DFT results

| Crystal | Space group | Theory | Remark | Mixing energy relative to Ba2SiO4 and Ba2GeO4 in the Pnma structure [meV per atom] |
|---|---|---|---|---|
| Ba4GeO8Si | #31 | LDA | doubtful: it includes the strain energy of another functional's geometry | 4.206 |